Computed values

## amorphous HfO2 with 6.7 OH per nm², reaction HfCl4 → HfCl3* + Cl* at a full inhibitor layer of pivalic acid (bound by tBuCOOH + OH* → C5H9O2* + H2O; 3.3 per nm²), 1.19 nm² cell
ωB97M-V//r2SCAN+rVV10 results
remark: not checked against measurements; a product has no bond to the surface, and might desorb; a surface atom is drawn up, over an unknown barrier; one patch of a glass that a learned potential made
energy of the adsorbed products relative to the separated reactants: -0.12 eV